When Ge1 Si1 Sn2 (P6_3mc, no. 186) is calculated with OFR2 (remark: doubtful: it includes the strain energy of another functional's geometry), the ΔE_mix vs. P63/mmc SnGe and P63/mmc SnSi is 3.906 meV/atom.